PBEsol gives ordered Zr0.5Ti0.5Si (Pmmm) (P = 8 GPa) a lattice constant a of 3.718 Å, a lattice constant b of 3.822 Å, a lattice constant c of 4.214 Å, a density of 5.415 g/cm³, a mean distance to the nearest neighbour of 2.666 Å and a shortest distance from Zr to its first shell of neighbours of 2.666 Å. PBEsol gives Co2Ag3Cu (P2/m) (P = 4.5 GPa) a lattice constant a of 4.703 Å, a lattice constant b of 2.632 Å, a lattice constant c of 6.543 Å, a density of 10.37 g/cm³, a mean distance to the nearest neighbour of 2.567 Å and a shortest distance from Co to its first shell of neighbours of 2.467 Å. LDA gives PbSnSeTe (P4/mmm) (uniaxial [110] strain of -2%) a lattice constant a of 4.320 Å, a lattice constant c of 6.144 Å, a density of 7.712 g/cm³, a mean distance to the nearest neighbour of 3.023 Å, a shortest distance from Se to its first shell of neighbours of 3.023 Å and a longest distance from Se to its first shell of neighbours of 3.087 Å. PBEsol predicts that RuCoNiSi6 (Imm2) has a lattice constant a of 3.786 Å, a lattice constant b of 5.557 Å, a lattice constant c of 11.50 Å, a density of 5.315 g/cm³, a mean distance to the nearest neighbour of 2.324 Å and a shortest distance from Ni to its first shell of neighbours of 2.331 Å. PBEsol predicts that Rb2SeCl3I3 (R3m) has a lattice constant a of 7.743 Å, a lattice constant c of 18.23 Å, a density of 3.879 g/cm³, a mean distance to the nearest neighbour of 2.808 Å, a shortest distance from Cl to its first shell of neighbours of 2.446 Å and a longest distance from Cl to its first shell of neighbours of 2.446 Å. LDA gives Ge3Si2C (Imm2) (uniaxial [001] strain of -1.5%) a lattice constant a of 3.664 Å, a lattice constant b of 10.96 Å, a lattice constant c of 5.081 Å, a density of 4.655 g/cm³, a mean distance to the nearest neighbour of 2.065 Å and a shortest distance from C to its first shell of neighbours of 1.870 Å. PBEsol predicts that an atomically thin sheet of niobium(IV) selenide (NbSe2) has a lattice constant a of 3.418 Å, a mean distance to the nearest neighbour of 2.585 Å, a height between the outermost atoms of 3.341 Å, a shortest distance from Nb to its first shell of neighbours of 2.585 Å and a longest distance from Nb to its first shell of neighbours of 2.585 Å. rev-vdW-DF2 predicts that GST-124 (GeSb2Te4) (R3m) (biaxial ε∥ = +1.5%, (0001) plane) has a lattice constant a of 4.343 Å, a lattice constant c of 40.61 Å, a density of 6.206 g/cm³, a mean distance to the nearest neighbour of 3.007 Å, a shortest distance from Sb to its first shell of neighbours of 3.026 Å and a longest distance from Sb to its first shell of neighbours of 3.221 Å. In experiments on unstrained GeSb2Te4 (stable, layered, R-3m), the density is 6.467 g/cm³ (calculated from lattice parameters). PBEsol gives HgZnSSe (P3m1) (biaxial ε∥ = -0.8%, (0001) plane) a lattice constant a of 4.012 Å, a lattice constant c of 13.57 Å, a density of 6.619 g/cm³, a mean distance to the nearest neighbour of 2.441 Å, a shortest distance from Hg to its first shell of neighbours of 2.504 Å and a longest distance from Hg to its first shell of neighbours of 2.616 Å. PBEsol gives AlTaS4 (Cmmm) (+1% uniaxial strain along [100]) a lattice constant a of 8.090 Å, a lattice constant b of 8.458 Å, a lattice constant c of 3.428 Å, a density of 4.760 g/cm³, a mean distance to the nearest neighbour of 2.370 Å and a shortest distance from S to its first shell of neighbours of 2.329 Å. PBE+U predicts that Cs3MnZn2F9 (P63/mmc) has a lattice constant a of 6.246 Å and a lattice constant c of 15.07 Å. PBEsol gives L10 iron palladium (P4/mmm) (FM state) a lattice constant a of 2.668 Å, a lattice constant c of 3.725 Å, a density of 10.16 g/cm³ and a mean distance to the nearest neighbour of 2.651 Å. Measurements on FePd (L1_0, P4/mmm) find a = 2.73, c = 3.73 Å (small primitive tetragonal cell). PBE predicts that Fe5Co4Pd (P4/mmm) has a lattice constant a of 2.797 Å, a lattice constant c of 15.29 Å, a density of 8.621 g/cm³, a mean distance to the nearest neighbour of 2.476 Å, a shortest distance from Pd to its first shell of neighbours of 2.690 Å and a longest distance from Pd to its first shell of neighbours of 2.797 Å. PBE gives FeCo7 (Fmmm) (biaxial ε∥ = -3%, (010) plane) a lattice constant a of 4.844 Å, a lattice constant b of 7.316 Å, a lattice constant c of 9.709 Å, a density of 9.042 g/cm³, a mean distance to the nearest neighbour of 2.405 Å and a shortest distance from Fe to its first shell of neighbours of 2.422 Å. PBEsol predicts that normal spinel Mg2TiO4 (Fd-3m) has a lattice constant a of 8.379 Å, a density of 3.623 g/cm³, a mean distance to the nearest neighbour of 1.907 Å, a shortest distance from O to its first shell of neighbours of 1.837 Å and a longest distance from O to its first shell of neighbours of 1.837 Å. Experimentally, it has a = 8.44 Å (qandilite, powder, 298 K, after cooling from 890 C, X-ray diffraction) and a density of 3520 kg/m³ (cubic). PBE predicts that NbWCN (P3m1) (biaxial ε∥ = +1.5%, (0001) plane) has a lattice constant a of 2.986 Å, a lattice constant c of 5.732 Å, a density of 11.36 g/cm³, a mean distance to the nearest neighbour of 2.218 Å, a shortest distance from Nb to its first shell of neighbours of 2.283 Å and a longest distance from Nb to its first shell of neighbours of 2.286 Å. PBE+U gives Gd2Ru2Ga (Cmce) a lattice constant a of 5.929 Å, a lattice constant b of 9.771 Å and a lattice constant c of 7.156 Å. PBE predicts that ScGa2AlO6 (Cm) has a lattice constant a of 11.37 Å, a lattice constant b of 3.062 Å, a lattice constant c of 6.449 Å, a density of 4.740 g/cm³, a mean distance to the nearest neighbour of 1.910 Å and a β of the conventional cell of 106.4 °. PBEsol gives In4Al2P3Sb3 (P3m1) (uniaxial [0001] strain of +1.5%) a lattice constant a of 4.284 Å, a lattice constant c of 21.40 Å, a density of 4.742 g/cm³, a mean distance to the nearest neighbour of 2.575 Å, a shortest distance from P to its first shell of neighbours of 2.375 Å and a longest distance from P to its first shell of neighbours of 2.605 Å. PBE predicts that SiGe (P3m1) has a lattice constant a of 3.962 Å, a lattice constant c of 13.00 Å, a density of 3.787 g/cm³, a mean distance to the nearest neighbour of 2.407 Å, a shortest distance from Ge to its first shell of neighbours of 2.427 Å and a longest distance from Ge to its first shell of neighbours of 2.502 Å. PBEsol gives Y2Sc2InN5 (R3m) (uniaxial [0001] strain of -2.25%) a lattice constant a of 3.331 Å, a lattice constant c of 39.12 Å, a density of 5.998 g/cm³, a mean distance to the nearest neighbour of 2.304 Å, a shortest distance from Y to its first shell of neighbours of 2.348 Å and a longest distance from Y to its first shell of neighbours of 2.391 Å. PBEsol predicts that 4H-carborundum (biaxial ε∥ = -1.2%, (0001) plane) has a lattice constant a of 3.045 Å, a lattice constant c of 10.11 Å, a density of 3.283 g/cm³, a mean distance to the nearest neighbour of 1.870 Å, a shortest distance from Si to its first shell of neighbours of 1.869 Å and a longest distance from Si to its first shell of neighbours of 1.892 Å. As measured, unstrained SiC (4-layer polytype, P63mc) has a density of 3.19 g/cm³ (ceramic, sintered, mixed 4H/6H, powder with 0.22 wt% O). As measured, unstrained SiC (4H, P63mc) has a = 3.073, c = 10.053 Å (300 K, X-ray diffraction). PBEsol predicts that Ti4Al2CN (P-3m1) (P = 7.5 GPa) has a lattice constant a of 2.963 Å, a lattice constant c of 13.38 Å, a density of 4.431 g/cm³, a mean distance to the nearest neighbour of 2.238 Å, a shortest distance from Al to its first shell of neighbours of 2.776 Å and a longest distance from Al to its first shell of neighbours of 2.963 Å. In the lab, Ti2AlC0.5N0.5 (alloy, hexagonal, P63/mmc) at ambient pressure shows a density of 4.2 g/cm³ (polycrystal, experimental density). PBE gives LaYO3 (P3m1) (+1.2% biaxial strain in the (0001) plane) a lattice constant a of 3.858 Å, a lattice constant c of 5.966 Å, a density of 5.956 g/cm³, a mean distance to the nearest neighbour of 2.335 Å, a shortest distance from Y to its first shell of neighbours of 2.213 Å and a longest distance from Y to its first shell of neighbours of 2.266 Å.